When interstitial Ag in amorphous Si2N2O (ground-state site in each structural model, averaged over models) is calculated with HSE06 on r2SCAN geometries (remark: not checked against measurements; a learned potential made the glass; the guest binds to a flaw of the glass in some cells; a charge between them is left out, as it didn't stay on the guest), the transition level ε(−1/+1) measured from the VBM is 2.79 eV.